VN (space group P-6m2), Cr on V's site | r²SCAN | Bader charge on Cr: 1.24 e | atomic magnetic moment of chromium: 0 μB | defect relaxation volume: -1.4 Å³ | shortest Cr-N interatomic distance: 2.04 Å | shortest Cr-V interatomic distance: 2.63 Å
bare InAs(111)B-(2×2), reaction Si2H6(g) → SiH3* + SiH3* (dissociative adsorption) at two atoms of one trimer (bare As and bare As), 1.92 nm² simulation cell | r²SCAN+rVV10 | R_Si–As (product, shorter of two bonds formed): 2.37 Å | product Si–As distance for the longer of the two bonds formed in the reaction: 2.37 Å
elementary step MoCl<sub>5</sub>* → MoCl<sub>4</sub>* + Cl* on Al-covered Mo(321) with 5.4 preadsorbed Al atoms per nm², periodic surface cell of 1.11 square nanometres | optB88-vdW//rev-vdW-DF2 (remark: the same calculation in rev-vdW-DF2 missed its lab check on clean surfaces' barriers; it may split as it lands) | activation energy (E<sub>a</sub>) relative to the adsorbed reactant state: 0.08 eV
alpha-quartz GeO<sub>2</sub> (space group P3<sub>1</sub>21), fluorine atom occupying an oxygen lattice site adjacent to a hafnium atom occupying a germanium lattice site, charge 0, spin 1/2, about C1 symmetry, nucleus: Ge with 3 O at 1.75 to 1.77 Å, with the most spin | HSE06 (remark: this charge is never the stable one; the isotropic part lacks core polarization) | smallest-magnitude principal value of the ⁷³Ge hyperfine tensor: -518 MHz | ⁷³Ge A-tensor principal component (second largest in magnitude): -519 MHz | ⁷³Ge A-tensor eigenvalue of largest magnitude: -576 MHz
Ir (space group Fm-3m), cleavage through a sheet of interstitial C in the (111) plane, 3.91 C per nm² or 1 per 4 primitive cells of the plane, neutral cell, cut between atomic planes 2.22 Å apart | r²SCAN+rVV10 on r²SCAN geometries (remark: not checked against measurements) | change in the work of rigid separation from the pure host value, per carbon atom: -1.76 eV | ideal cleavage strength (rigid separation, estimated at the opening where the r2SCAN stress peaks): 38.4 GPa | relative change in peak traction compared with the pure crystal, estimated at the r2SCAN peak opening: -14.9 %
paired Re_Mo and O_Se substitutionals at adjacent sites in free-standing monolayer 2H-MoSe<sub>2</sub> | r²SCAN+rVV10 (remark: not checked against measurements) | binding energy for neutral defects (positive = bound): -0.08 eV
hexagonal Ru (space group P6<sub>3</sub>/mmc), Ta_Ru + O_i defect complex, 96-site supercell, pair distance 1.94 Å, no shared host neighbors, O coordinated to 3 Ru | r²SCAN | shortest O-Ru interatomic distance: 1.87 Å
monoclinic ZrO<sub>2</sub> (space group P2<sub>1</sub>/c), calcium atom occupying a zirconium lattice site adjacent to interstitial hydrogen, charge 0, spin 1/2, about C1 symmetry, nucleus: Zr with 7 O at 2.05 to 2.32 Å, 2.14 Å from the atom with the most spin | PBEsol on HSE06 geometries (remark: this charge is never the stable one; the isotropic part lacks core polarization) | Zr-91 spin-dipolar hyperfine constant A<sub>dip</sub> (A∥ = A<sub>iso</sub> + 2A_dip): 0.29 MHz